Simulation summary

NiPd₂Pt₂Fe₅ in P4mm
functional: EAM (force field)
remark: without LO-TO splitting
highest zone-center phonon: 287 cm⁻¹

Zn₂Cd₃SeTe₄ in Imm2
functional: PET-MAD-S 1.6 (machine-learned potential)
bulk modulus: 43 GPa

(001)-oriented MnTiSc₂Si₂ surface in P-4m2, d_slab = 7.0 Å
functional: DFT (PBEsol)
work function: 2.8 eV

(11-20)-oriented Zn₂Hg₂S₃Te surface in P3m1, d_slab = 6.1 Å
functional: HISS
calculated smallest direct gap: 2.539 eV

TiZrBa₂N₄ in P4mm, C atom occupying a N lattice site (C_N) (next to 1 Zr), on 1 of 16 sublattice sites
functional: DFT (PBEsol)
calculated gap between filled and empty levels: 0.000 eV

Ga5P3As2 in Cm, (010) surface, 7.8 Å film
functional: r2SCAN meta-GGA
ionization energy: 5.4 eV

Rh₃V in Pm-3m, Au atom occupying a Rh lattice site (Au_Rh), on 1 of 24 sublattice sites
functional: r2SCAN+SOC
density of states within about 0.4 eV of the Fermi level: 0.722 states/eV per atom

ZrHf₃Se₆Te₂ in P2/m, neutral H interstitial (Hᵢ), 24-atom simulation cell
functional: HSE06+D3(BJ)
density of states within about 0.4 eV of the Fermi level: 0.132 states/eV per atom

V₂Ta₄C₃ in P3m1, neutral native vanadium interstitial, 36-atom simulation cell
functional: mBEEF
density of states within about 0.4 eV of the Fermi level: 0.417 states/eV per atom

MnRbKF₅ in Pmmm
functional: r2SCAN meta-GGA
shear modulus (Hill average): 12.00 GPa
Young's modulus (Hill average): 31.26 GPa
largest spin moment on one atom: 3.727 μB
Poisson's ratio (Hill average): 0.302
longitudinal speed of sound in a polycrystal: 3.642 km/s
transverse speed of sound in a polycrystal: 1.939 km/s

As4S3O in P1
functional: HSE06+D3(BJ)
calculated band gap: 1.0 eV

NbTiCAs in P-3m1, N atom occupying a C lattice site (N_C) (next to 6 Nb), on 1 of 8 sublattice sites
functional: optB88-vdW
remark: doubtful: it includes the strain energy of another functional's geometry
substitution energy: -0.9 eV